Calculated properties

When Sr2BiSbO6 (R-3) is calculated with HSE06, the Γ-point frequency of the computational cell's topmost phonon branch is 699.6 cm-1.
When CsRb$_3$Au$_2$HCl (Pm, monoclinic) is calculated with HSE06, the Γ-point frequency of the computational cell's topmost phonon branch is 456.4 cm-1 and the enthalpy of mixing ΔH$_{mix}$ from the P2/m end members Cs$_4$Au$_2$HCl and Rb$_4$Au$_2$HCl is 1.388 meV per atom.
When Pb$_2$CdO$_2$Cl$_2$ (C2/m, monoclinic) is calculated with rVV10, the Γ-point frequency of the computational cell's topmost phonon branch is 462.5 cm-1.
When Au$_3$Pd (Fmmm, orthorhombic) is calculated with EAM (force field), the Γ-point frequency of the computational cell's topmost phonon branch is 148.2 cm-1.
We ran HSE06+D3 on Tl$_2$H$_2$TeSe (P-1, triclinic) (remark: doubtful: the cell may not be fully relaxed) and found that its Γ-point frequency of the computational cell's topmost phonon branch is 4328 cm-1.
When Ca1 Cd1 Ru1 Zn3 (R3m) is calculated with PET-OMAD-S (machine-learned potential), the Γ-point frequency of the computational cell's topmost phonon branch is 269.6 cm-1.
We ran HSE06 on BeCuF$_4$ (P2$_1$/c, monoclinic) and found that its Γ-point frequency of the computational cell's topmost phonon branch is 699.4 cm-1 and its maximum spin magnetic moment on a single atom is 0.846 μB.
When AgPbBrCl$_2$ (Pm, monoclinic) is calculated with r2SCAN, the Γ-point frequency of the computational cell's topmost phonon branch is 208.3 cm-1 and the enthalpy of mixing ΔH$_{mix}$ from the Pm end members AgPbBr$_3$ and AgPbCl$_3$ is -0.042 meV per atom.